Computed values

Al6As2PSb3 (P31m) was studied in PW91 (remark: doubtful: the gap is so narrow that the bands may be inverted), where its hole effective mass mh* harmonically averaged over directions equals 0.228 m₀. The (001) surface of InTe (Fm-3m) (15.7 Å film) was studied in revPBE, where its density of states within about 0.2 eV of the Fermi energy equals 0.496 states/eV per atom. The (10-10) facet of PdBi (P6_3/mmc) (11.1 Å thick) was studied in DFT (PBEsol), where its vacuum work function equals 4.26 eV. Within DFT (PBEsol), the (11-20) facet of AlAuNi2Sb2 (R3m) (8.3 Å thick) is found to have a vacuum work function of 4.72 eV. Al2Ga2InSc3O12 (R3) was studied in PW91, where its CBM effective mass equals 0.43 m₀. The (100) facet of GeTiO4 (Cmmm) (12.8 Å thick) was studied in DFT (LDA), where its E_vac − E_CBM equals 6.48 eV. Within DFT (LDA), the (11-20) facet of Al2CS (R3m) (5.1 Å thick) is found to have a density of states within about 0.2 eV of the Fermi energy of 0.240 states/eV per atom. Substitutional Ga on the Sn site in silver tin diselenide (R-3m) (1 of 7 replaced) was studied in PET-OMat-S (machine-learned potential), where its substitution energy equals 0.09 eV. Within optB88-vdW, WTaS4 (P-6m2) is found to have a density of states within about 0.4 eV of the Fermi energy of 0.353 states/eV per atom. Within MACE-MPA-0 (machine-learned potential), Al substituting for Si (14-fold site) in TiTaSi4 (F222) (1 in 24) is found to have a substitution energy of 0.39 eV. A neutral Ni-on-Ta antisite in TiTaNi4 (F-43m) (24-atom cell) was studied in DFT (PBE) (remark: doubtful), where its net spin magnetization integrated over the cell equals 0.001 μB and its largest on-site spin moment equals 0.001 μB. Within DFT (PBE), the (11-20) facet of TiSi3C4 (P3m1) (7.8 Å thick) (remark: doubtful: it includes the strain energy of another functional's geometry) is found to have a surface formation energy of 2.25 J m⁻². Ag2CsCl2I (P2_1/m) was studied in PET-OMat-S (machine-learned potential), where its polycrystalline shear modulus in the Voigt-Reuss-Hill approximation equals 1.97 GPa, its Young's modulus E in the Hill approximation equals 5.36 GPa, its Poisson's ratio (Hill) equals 0.361, its longitudinal sound speed in the polycrystalline material equals 1.471 km/s, its polycrystalline transverse sound velocity equals 0.686 km/s and its elastic-constant Debye temperature TD equals 69.54 K. The (110) facet of GaFe (Pm-3m) (10.2 Å thick) was studied in PET-OMat-S (machine-learned potential), where its surface formation energy equals 1.00 J m⁻². Within SevenNet-0 (machine-learned potential), lead zirconate titanate 50/50 (Pmm2) is found to have a highest Γ-point phonon frequency of the simulation cell of 714.1 cm-1. Al2Se2ClBr (Pmm2) (under -1.2% of biaxial strain in the (001) plane (on the ordered crystal's own axes)) was studied in PBE0@PBE, where its calculated largest energy gap near the Fermi level equals 2.541 eV and its calculated energy of the lowest unoccupied state relative to the highest occupied state equals 2.541 eV. AlB5N6 (P-62m) was studied in DFT (r2SCAN), where its calculated energy gap equals 4.35 eV. PtPdSi (P-62m) was studied in PET-OMat-S (machine-learned potential), where its cell volume per atom equals 14.8 Å^3/atom. Within DFT (PBE), the (110) facet of AlCuCo (F-43m) (7.9 Å thick) (remark: doubtful: the cells may differ in a second way, such as a distortion that only some of them made, so their differences needn't come from the stated change) is found to have a surface formation energy of 0.95 J m⁻². In experiments on LiNbO3 (R3c), a = 5.148, c = 13.863 Å (single crystal, congruent composition) and the density is 4.635 g/cm³ (single crystal, 298 K, stoichiometric composition). Within DFT (PBEsol), ferroelectric LiNbO3 (R3c) is found to have a lattice parameter a of 5.127 angstrom, a unit-cell edge length c of 13.81 angstrom, a ρ of 4.684 g/cm^3, an average nearest-neighbor distance ⟨dNN⟩ of 1.915 angstrom and a smallest interatomic separation of 1.882 angstrom. The (001) facet of AgW2 (Fmmm) (20.8 Å thick) was studied in EAM (force field), where its surface formation energy equals 3.07 J m⁻². The (001) facet of Cu2Co3 (C2/m) (3.9 Å thick) was studied in DFT (PBEsol), where its vacuum work function equals 4.48 eV. Within DFT (PBEsol), the (010) facet of Sn2PbO3 (P2_1/m) (5.9 Å thick) is found to have an ionization energy of 4.54 eV. The (010) facet of ordered W0.5Mo0.5 (Cmmm) (18.0 Å thick) was studied in DFT (PBE), where its density of states within about 0.2 eV of the Fermi energy equals 0.651 states/eV per atom. Neutral antisite Ti on the Zr sublattice in ordered Zr0.5Ti0.5N (R-3m) (pure-element reservoirs, 28-atom supercell) was studied in DFT (PBEsol), where its defect formation energy equals 0.11 eV. Within DFT (r2SCAN), the (001) surface of ferruccite (NaBF4) (Cmcm) (13.8 Å film) is found to have an E_vac − E_CBM of 0.86 eV. La2Au6SnSiAl2 (C2/m) was studied in PET-OMAD-S (machine-learned potential), where its formation energy per atom equals -0.59 eV per atom. Within RPBE, Ti2ZrHfGe4Si4 (C2) is found to have a density of states within about 0.4 eV of the Fermi energy of 0.342 states/eV per atom. A neutral vacancy on the O sublattice in chromium(III) oxide chloride (Pmmn) (24-atom simulation cell) was studied in optB88-vdW, where its net spin magnetization integrated over the cell equals 24 μB and its largest on-site spin moment equals 2.854 μB. The (100) facet of TiAg4S4 (I-42m) (11.8 Å thick) was studied in DFT (PBE) (remark: doubtful: it includes the strain energy of another functional's geometry), where its surface formation energy equals 0.42 J m⁻². Within DFT (LDA), the (001) facet of lithium metagallate (I4_1/amd) (8.5 Å thick) is found to have an E_vac − E_CBM of 4.48 eV. When bulk Cu2O (Pn-3m) is measured, the band gap is 2.16 eV. The (111) facet of cuprite (red copper oxide) (4.9 Å thick) was studied in HSEsol, where its calculated energy gap equals 2.04 eV.